Computed values

Crystal	Symmetry	Theory	Result
Al1 Nb1 O4	Pbcn, orthorhombic	G0W0 with the Bethe-Salpeter equation (from r2SCAN)	lowest direct exciton energy (G0W0+BSE) 4.17 eV; calculated binding energy of the exciton associated with the optical gap 0.55 eV
Al1 Se3 Y1	P21/c, monoclinic	G0W0 with the Bethe-Salpeter equation (from r2SCAN)	lowest direct exciton energy (G0W0+BSE) 3.07 eV; calculated binding energy of the exciton associated with the optical gap 0.26 eV
Zr3GeO8	I-42m	G0W0 with the Bethe-Salpeter equation (from r2SCAN)	lowest direct exciton energy (G0W0+BSE) 5.69 eV; calculated binding energy of the exciton associated with the optical gap 0.69 eV
Ba1 Mg2 O3	Cmc21, orthorhombic	G0W0 with the Bethe-Salpeter equation (from r2SCAN)	lowest direct exciton energy (G0W0+BSE) 5.52 eV